| compound | space group | theory | result |
|---|---|---|---|
| Na2GeS3 | P2_1/c, #14 | r2SCAN meta-GGA | c-axis hole effective mass 0.48 mₑ; effective hole mass parallel to b 1.5 mₑ; hole effective mass along a* 4.4 mₑ |
| MnGdTeO6 | C2/c, #15 | r²SCAN+U | hole eff. mass (27° from a) 1.4 mₑ; effective hole mass mh parallel to [101] 4.7 mₑ; effective hole mass parallel to b 7.2 mₑ |
| CsTh2(PO4)3 | C2/c | r2SCAN meta-GGA | effective hole mass parallel to b 2.3 mₑ; hole effective mass at 16 degrees from the crystallographic c direction 5.5 mₑ; mh* (16° from a*) 15 mₑ |
| Mo2CaO4 | Pmmn, #59 | r²SCAN+U | effective hole mass parallel to a 2.2 mₑ; c-axis hole effective mass 9.0 mₑ; effective hole mass parallel to b 16 mₑ |
| C17H16N2 | P-1, #2 | r²SCAN+rVV10 | hole effective mass at 11° from [1−10] 4.9 mₑ; mh* (17° from c*) 9.9 mₑ; hole effective mass at 12° from [110] 13 mₑ |
| Gd4Si3S12 | P2_1/c, #14 | r2SCAN meta-GGA | effective hole mass parallel to b 1.7 mₑ; effective hole mass parallel to a 3.1 mₑ; effective mass of holes along c* 27 mₑ |
| CrSc2F8 | C2/m, #12 | r²SCAN+U | hole effective mass at 24° from [101] 2.5 mₑ; effective hole mass parallel to b 3.1 mₑ |
| CeCdPN | R-3m | r2SCAN meta-GGA | basal-plane hole effective mass 0.84 mₑ; c-axis hole effective mass 2.9 mₑ |
| Cs2KCa2Br7 | I4/mmm | r²SCAN+rVV10 | basal-plane hole effective mass 3.4 mₑ; c-axis hole effective mass 20 mₑ |
| UON | Pnma | r2SCAN meta-GGA | c-axis hole effective mass 3.3 mₑ; effective hole mass parallel to b 4.0 mₑ; effective hole mass parallel to a 29 mₑ |
| La3CBr5 | C2/c, #15 | r²SCAN+rVV10 | hole eff. mass (6° from a) 5.7 mₑ; effective hole mass parallel to b 10 mₑ; mh* (6° from c*) 24 mₑ |
| Pb5P3O12F | P6_3/m, #176 | r2SCAN meta-GGA | basal-plane hole effective mass 16 mₑ; c-axis hole effective mass 2.1 mₑ |
| CuNiF5 | Immm | r²SCAN+U | c-axis hole effective mass 2.6 mₑ; effective hole mass parallel to b 18 mₑ |
| RhSeF | P3m1 | r²SCAN+rVV10 | basal-plane hole effective mass 1.4 mₑ; c-axis hole effective mass 0.55 mₑ |
| C10H8CdCl4N2 | P2_1/c, #14 | r²SCAN+rVV10 | effective hole mass parallel to a 0.63 mₑ |
| IrBiAc2O8 | P-1, #2 | r2SCAN meta-GGA | hole effective mass at 3° from [1−10] 4.7 mₑ; hole effective mass at 20° from [10−1] 27 mₑ |
| Hf2CuF11 | C2/c, #15 | r2SCAN meta-GGA | effective hole mass parallel to a 2.3 mₑ; effective hole mass parallel to b 5.7 mₑ |
| HgMg2S3 | Fdd2, #43 | r2SCAN meta-GGA | effective hole mass parallel to a 0.84 mₑ; c-axis hole effective mass 1.6 mₑ; effective hole mass parallel to b 8.3 mₑ |
| C18H13ClN2O | P-1, #2 | r²SCAN+rVV10 | hole effective mass at 18° from [110] 4.4 mₑ; hole effective mass at 36° from [1−10] 6.6 mₑ; effective mass of holes along c* 27 mₑ |
| MgCrVO4 | Imma | r²SCAN+U | c-axis hole effective mass 2.2 mₑ; effective hole mass parallel to a 5.6 mₑ; effective hole mass parallel to b 6.6 mₑ |
| SrLaCuTeSe2 | Cmcm | r²SCAN+rVV10 | effective hole mass parallel to a 0.30 mₑ; c-axis hole effective mass 1.6 mₑ; effective hole mass parallel to b 35 mₑ |
| C17H20O | Cc, #9 | r²SCAN+rVV10 | effective hole mass parallel to b 14 mₑ; mh* (3° from c*) 17 mₑ |
| CoNb2P6O21 | P2_1/c, #14 | r²SCAN+U | effective hole mass parallel to b 32 mₑ |
| Gd5As2O10Cl | C2/m | r2SCAN meta-GGA | hole effective mass at 13° from [10−1] 3.9 mₑ; hole effective mass at 7° from [101] 6.6 mₑ; effective hole mass parallel to b 11 mₑ |
| ordered BiOI0.5Cl0.5 | P4mm, #99 | r²SCAN+rVV10 | basal-plane hole effective mass 0.52 mₑ |
| WSb3P6O24 | R3, #146 | r²SCAN+U | basal-plane hole effective mass 9.6 mₑ; c-axis hole effective mass 13 mₑ |
| SnAlAgS4 | I-4, #82 | r2SCAN meta-GGA | basal-plane hole effective mass 2.4 mₑ; c-axis hole effective mass 3.0 mₑ |
| Tl3PmBi2S6 | C2/m | r²SCAN+rVV10 | hole effective mass at 13 degrees from the crystallographic c direction 0.77 mₑ; mh* (13° from a*) 1.0 mₑ; effective hole mass parallel to b 1.1 mₑ |
| RhAgBaCl6 | P312, #149 | r²SCAN+rVV10 | basal-plane hole effective mass 6.2 mₑ; c-axis hole effective mass 5.3 mₑ |
| ZnCoCm2O6 | R-3, #148 | r²SCAN+U | basal-plane hole effective mass 6.7 mₑ; c-axis hole effective mass 16 mₑ |
| NbTiEuNaO6F | Imma, #74 | r2SCAN meta-GGA | effective hole mass parallel to a 1.6 mₑ; c-axis hole effective mass 2.2 mₑ; effective hole mass parallel to b 3.2 mₑ |
| MgAl2O4 (magnesium aluminate) | R3m, #160 | r2SCAN meta-GGA | basal-plane hole effective mass 4.5 mₑ |